Simulation summary

Q: What does DFT (r2SCAN) give for PdCuAsO<sub>6</sub> (No. 163)?
A: The ħω_p is 1.33 eV, the root mean square (RMS) electron velocity on the Fermi surface is 1.51 ×10⁵ m/s, the λ × ρ<sub>0</sub> is 45.1 ×10⁻¹⁶ Ω m², the plasma frequency along the direction where it is lowest is 1.09 eV, the Drude plasma energy (maximum over directions) is 1.71 eV and the resistivity–mean free path product along the best axis is 26.9 ×10⁻¹⁶ Ω m².

Q: What does r2SCAN+rVV10 give for Rb<sub>6</sub>OBr<sub>4</sub> (No. 167)?
A: The V<sub>zz</sub>(Rb) is -5.66 ×10²¹ V/m², the quadrupole asymmetry parameter for rubidium is 0.45, the Rb quadrupolar coupling constant C<sub>Q</sub> (absolute value) is 18.3 MHz, the highest Rb NQR frequency is 9.44 MHz, the V<sub>zz</sub>(O) is -0.11 ×10²¹ V/m² and the quadrupole asymmetry parameter for oxygen is 0.00.

Task: estimate the DFT (r2SCAN) result for Sn<sub>2</sub>GaPd<sub>9</sub> (No. 107).
Answer: formation energy -0.5 eV/atom

Q: What does r2SCAN+U give for CrSrKO<sub>4</sub> (No. 62) (remark: elastically unstable)?
A: The single-crystal elastic constant C11 is 125 GPa, the single-crystal elastic constant C12 is 35.0 GPa, the single-crystal elastic constant C13 is 36.7 GPa, the single-crystal elastic constant C22 is 93.5 GPa, the single-crystal elastic constant C23 is 36.3 GPa and the single-crystal elastic constant C33 is 120 GPa.

Q: What does DFT (r2SCAN) give for Zn<sub>3</sub>AuNi<sub>2</sub>Zr<sub>3</sub> (No. 189)?
A: The imaginary part of the interband dielectric function at 3 eV is 15 and the imaginary part of the interband dielectric function at 5 eV is 7.7.

Q: What does DFT (r2SCAN) give for vanadium antimonide (No. 62)?
A: The slope of E<sub>g</sub> versus pressure is -5.7 meV/GPa, the calculated dE_g/d ln V is 0.45 eV, the calculated direct band gap deformation potential ∂E<sub>g</sub>,dir/∂ln V is 0.20 eV, the d ln M/d ln V is 0.72 and the bulk modulus is 78.5 GPa.

Q: What does r2SCAN+rVV10 give for CaNb2F12 (C2)?
A: The shear modulus μ is 10.6 GPa, the Young's modulus E is 26.6 GPa, the transverse contraction ratio is 0.25, the density ρ is 3.55 g/cc, the bulk modulus is 17.7 GPa and the universal elastic anisotropy index is 1.1.

Task: estimate the hybrid DFT (HSE06) result for CeNa<sub>2</sub>KI<sub>6</sub> (No. 146).
Answer: largest magnitude of the magnetisation integrated over one Ce-centred atomic sphere 1.01 μ_B